Computed values

When AlCo₇ (Fm3̄m) (+1.5% uniaxial strain along [001], other dimensions held) is calculated with PET-OMat-S (machine-learned potential) (remark: without LO-TO splitting), the maximum zone-center phonon frequency (no LO-TO splitting) is 356 1/cm.

We ran HSE12 on CaMg5As4 (P-3m1) (-4.5% biaxial strain in the (10-10) plane, other dimensions held) (remark: without LO-TO splitting) and found that its maximum zone-center phonon frequency (no LO-TO splitting) is 320 1/cm.

When GaVO₄ (gallium orthovanadate) (I4̄) (at 4 GPa) is calculated with HSE06 (remark: without LO-TO splitting), the maximum zone-center phonon frequency (no LO-TO splitting) is 965 1/cm.

When Ba2CoGa (R3m) (on the lattice of Ba2PtGa) is calculated with r2SCAN (remark: without LO-TO splitting), the maximum zone-center phonon frequency (no LO-TO splitting) is 159 1/cm.

When L10 PtV (+2% biaxial strain in the (001) plane) is calculated with PET-OMat-S (machine-learned potential) (remark: without LO-TO splitting), the maximum zone-center phonon frequency (no LO-TO splitting) is 204 1/cm.

When HfRb₂Br₄I₂ (C2/m) is calculated with PET-OMat-S (machine-learned potential) (remark: without LO-TO splitting), the maximum zone-center phonon frequency (no LO-TO splitting) is 188 1/cm.

When GaAuNi₂ (P4/mmm) (+1.2% biaxial strain in the (001) plane) is calculated with PBEsol (remark: without LO-TO splitting), the maximum zone-center phonon frequency (no LO-TO splitting) is 240 1/cm.

When SnNiPd (P4/nmm) is calculated with HISS (remark: without LO-TO splitting), the maximum zone-center phonon frequency (no LO-TO splitting) is 249 1/cm.